DFT results

When CaMg2Al9 (R-3m) is calculated with r2SCAN, the L* (CIELAB colour) is 91, the CIELAB a* (+ red, − green) is 0.00, the color parameter b* is 0.00 and the C* is 0.00.
We ran r2SCAN on PtTi3Se6 (R-3) and found that its L* (CIELAB colour) is 68, its CIELAB a* (+ red, − green) is 6, its color parameter b* is -2 and its C* is 6.
When Mg7Au (Fm-3m) is calculated with r2SCAN, the L* (CIELAB colour) is 95, the CIELAB a* (+ red, − green) is 1, the color parameter b* is 0.00 and the C* is 1.
When Sr2Pt3Zn4Ga (P-4m2) is calculated with r2SCAN, the L* (CIELAB colour) is 83, the CIELAB a* (+ red, − green) is 0.00, the color parameter b* is 9 and the C* is 9.
When NbV4N2 (C2/m) is calculated with r2SCAN, the L* (CIELAB colour) is 81, the CIELAB a* (+ red, − green) is 1, the color parameter b* is 1 and the C* is 2.
We ran r2SCAN on Ca2Ag2In (Immm) and found that its L* (CIELAB colour) is 87, its CIELAB a* (+ red, − green) is -1, its color parameter b* is 5 and its C* is 5.
When Sc4Pd3Ge (R-3m) is calculated with r2SCAN, the L* (CIELAB colour) is 67, the CIELAB a* (+ red, − green) is 7, the color parameter b* is 7 and the C* is 9.
We ran r2SCAN on HfRhZn2 (Pmmn) and found that its L* (CIELAB colour) is 78, its CIELAB a* (+ red, − green) is -2, its color parameter b* is 0.00 and its C* is 2.
When LaSc2P3 (P-3m1) is calculated with r2SCAN, the L* (CIELAB colour) is 68, the CIELAB a* (+ red, − green) is 0.00, the color parameter b* is 1 and the C* is 1.
We ran r2SCAN on Hf2TiZn3 (P4/mmm) and found that its L* (CIELAB colour) is 79, its CIELAB a* (+ red, − green) is 1, its color parameter b* is 2 and its C* is 2.
When ScCu2Zn9 (P6/mmm) is calculated with r2SCAN, the L* (CIELAB colour) is 85, the CIELAB a* (+ red, − green) is 1, the color parameter b* is 2 and the C* is 2.
We ran r2SCAN on Ti2GaC MAX phase (P63/mmc) and found that its L* (CIELAB colour) is 76, its CIELAB a* (+ red, − green) is -1, its color parameter b* is 3 and its C* is 3.
We ran r2SCAN on HfAgAuZn (F-43m) and found that its L* (CIELAB colour) is 72, its CIELAB a* (+ red, − green) is 7, its color parameter b* is 4 and its C* is 8.
We ran r2SCAN on NiAl5 (P4/mmm) and found that its L* (CIELAB colour) is 92, its CIELAB a* (+ red, − green) is -2, its color parameter b* is 0.00 and its C* is 2.
We ran r2SCAN on Zn2Ga2Al3 (P-1) and found that its L* (CIELAB colour) is 93, its CIELAB a* (+ red, − green) is 0.00, its color parameter b* is -1 and its C* is 1.
When PtCuSb (Cmce) is calculated with r2SCAN, the L* (CIELAB colour) is 82, the CIELAB a* (+ red, − green) is 1, the color parameter b* is 6 and the C* is 6.
We ran r2SCAN on Hf2GaN (R3m) and found that its L* (CIELAB colour) is 75, its CIELAB a* (+ red, − green) is 1, its color parameter b* is -1 and its C* is 1.
When YSnTe3 (C2/m) is calculated with r2SCAN+rVV10, the L* (CIELAB colour) is 74, the CIELAB a* (+ red, − green) is -2, the color parameter b* is 0.00 and the C* is 2.
We ran r2SCAN on ScPtSn (P-62m) and found that its L* (CIELAB colour) is 77, its CIELAB a* (+ red, − green) is -4, its color parameter b* is 0.00 and its C* is 4.
When Ba2CaAu4Ga3 (P-4m2) is calculated with r2SCAN, the L* (CIELAB colour) is 81, the CIELAB a* (+ red, − green) is 3, the color parameter b* is 1 and the C* is 3.
We ran r2SCAN on CoIr (Pmmn) and found that its L* (CIELAB colour) is 86, its CIELAB a* (+ red, − green) is -1, its color parameter b* is 1 and its C* is 2.
When AgGaAl2 (R-3m) is calculated with r2SCAN, the L* (CIELAB colour) is 91, the CIELAB a* (+ red, − green) is -1, the color parameter b* is -1 and the C* is 2.
When MgNbZnIn (Pmmm) is calculated with r2SCAN, the L* (CIELAB colour) is 74, the CIELAB a* (+ red, − green) is 1, the color parameter b* is 3 and the C* is 4.
When IrZnGe (P4/nmm) is calculated with r2SCAN, the L* (CIELAB colour) is 72, the CIELAB a* (+ red, − green) is -2, the color parameter b* is 5 and the C* is 6.
When Y3Cu4P4O2 (I4/mmm) is calculated with r2SCAN, the L* (CIELAB colour) is 69, the CIELAB a* (+ red, − green) is -2, the color parameter b* is -8 and the C* is 8.
We ran r2SCAN on TiPd12Cu3 (P4/mmm) and found that its L* (CIELAB colour) is 84, its CIELAB a* (+ red, − green) is 2, its color parameter b* is 4 and its C* is 5.
When La2Al3Sn (Pmm2) is calculated with r2SCAN, the L* (CIELAB colour) is 73, the CIELAB a* (+ red, − green) is 3, the color parameter b* is -1 and the C* is 3.
We ran r2SCAN on AgIn4SnS8 (R3m) and found that its L* (CIELAB colour) is 54, its CIELAB a* (+ red, − green) is -1, its color parameter b* is -8 and its C* is 8.
When Sr2Au2SbAs (P-6m2) is calculated with r2SCAN+rVV10, the L* (CIELAB colour) is 76, the CIELAB a* (+ red, − green) is -2, the color parameter b* is 3 and the C* is 4.
We ran r2SCAN on Ca3Ni2Sn3 (Cmcm) and found that its L* (CIELAB colour) is 76, its CIELAB a* (+ red, − green) is -2, its color parameter b* is 4 and its C* is 5.
We ran r2SCAN on ZrTa3C4 (I4/mmm) and found that its L* (CIELAB colour) is 70, its CIELAB a* (+ red, − green) is 14, its color parameter b* is 21 and its C* is 25.
We ran r2SCAN on TiMo3 (P21/m) and found that its L* (CIELAB colour) is 82, its CIELAB a* (+ red, − green) is 0.00, its color parameter b* is 1 and its C* is 1.